- Hf2 O6 Ti1 (P4_2/mnm): DFT (r2SCAN) temperature coefficient of the valence band edge at room temperature (fixed lattice) 0.21 meV/K, shift of the valence band top due to zero-point vibrations in a fixed cell 244 meV, valence band edge shift at room temperature (fixed lattice) 275 meV
- luzonite-type InGa3P4 (P-43m): DFT (r2SCAN) temperature derivative of the conduction band minimum energy at room temperature without thermal expansion -0.18 meV/K, fixed-lattice zero-point renormalisation of the conduction band edge -30 meV, phonon-induced CBM shift at room temperature in a fixed cell -67 meV
- forsterite (magnesium orthosilicate) (Pnma): DFT (r2SCAN) temperature derivative of the conduction band minimum energy at room temperature without thermal expansion -0.29 meV/K, fixed-lattice zero-point renormalisation of the conduction band edge -242 meV, phonon-induced CBM shift at room temperature in a fixed cell -283 meV